Simulation summary

## CuAu-I ordered In₀.₅Ga₀.₅As [P-4m2], In-on-As antisite defect (In_As), q = +2, mostly random alloy modeled by alternating In/Ga (001) layers
r²SCAN results
remark: the ground state's spin is unsure
average partial charge from Bader analysis of 2 arsenic atoms 4.1 Å away from the defect center: -0.66 e
Bader partial charge q on one arsenic atom lying 4.3 Å from the defect center: -0.67 e
Bader partial charge q on one arsenic atom lying 4.4 Å from the defect center: -0.67 e
average partial charge from Bader analysis of 2 arsenic atoms 4.5 Å away from the defect center: -0.66 e
Bader partial charge q on one indium atom lying 4.6 Å from the defect center: 0.71 e

## zinc-blende gallium(III) arsenide, As–Be complex (As_Ga–Be_Ga), charge +1, atom: As with 4 As at 2.48 to 2.49 Å, part of the defect
r²SCAN results
As Bader charge q (ground state): 0.06 e
shift in the QTAIM atomic charge of As from its value in the defect-free crystal: 0.73 e